DFT results

PET-MAD-S 1.6 (machine-learned potential) run on Hg2CaBaGe2 [P-3m1], 1 + 1 superlattice finished: ΔHf = -0.57 eV per atom
DFT-PBEsol run on AgCuCdSnSe4 [I-4] finished: ΔHf = -0.31 eV per atom